RhNb8 [Fmmm, no. 69] | r²SCAN+SOC | volume per atom: 17 A^3/atom
SnInNi3S2 [R-3m, no. 166], (0001) plane strained biaxially by +0.75% | DFT (PBEsol) | computed electronic band gap: 0.0 eV